First-principles data

| compound | symmetry | system | method | remark | result |
|---|---|---|---|---|---|
| W2TiVS5Te3 | #8 | - | r2SCAN+D3(BJ) | doubtful | mean density of states in a window of roughly ±0.4 eV centred on EF 0.426 states/eV per atom |
| NbVSn2O8 | #71 | - | DFT (PBEsol) | - | mean density of states in a window of roughly ±0.4 eV centred on EF 0.269 states/eV per atom; spin polarization P close to the Fermi level 69.87 %; maximum spin magnetic moment on a single atom 1.680 μB |
| HfZr2Ti2N5 | #12 | neutral Hf_{Zr}, periodic cell with 30 atoms | DFT (r2SCAN) | - | mean density of states in a window of roughly ±0.4 eV centred on EF 0.364 states/eV per atom |
| SnSi3C2Ge2 | #156 | neutral Si_{Ge} (3-fold site), periodic cell with 32 atoms | DFT (PBE) | - | mean density of states in a window of roughly ±0.4 eV centred on EF 0.091 states/eV per atom |
| ordered Ge0.25Si0.75 | #148 | As_{Ge}, 1 in every 8 substituted | DFT (PBEsol) | - | mean density of states in a window of roughly ±0.4 eV centred on EF 0.197 states/eV per atom |
| TiMoN2 | #194 | - | DFT (PBE) | - | mean density of states in a window of roughly ±0.4 eV centred on EF 0.538 states/eV per atom |
| TaMoCuAl5 | #123 | - | revTPSS | - | mean density of states in a window of roughly ±0.4 eV centred on EF 0.360 states/eV per atom |
| WMo2 | P-3m1 | Zr substituting for W, 25% Zr | BLYP | - | mean density of states in a window of roughly ±0.4 eV centred on EF 0.575 states/eV per atom |